- amorphous InGaZnO4 generated with a cooling rate of 3 K/ps, O atom (neighbours Ga at 1.85 Å (which has 4 O), In at 2.06 Å (5 O), In at 2.26 Å (5 O); 3.21 Å from the defect) at an O vacancy (charge 0; the missing O was bonded to 3 In and 1 Zn; nearest metals Zn at 1.7 Å, In at 1.8 Å, In at 2.6 Å, In at 3.1 Å and In at 3.3 Å): LAK on r2SCAN geometries (remark: such values missed their lab check; a learned potential made the glass) ¹⁷O quadrupole coupling constant (C_Q) 4.71 MHz, quadrupolar asymmetry parameter η_Q 0.28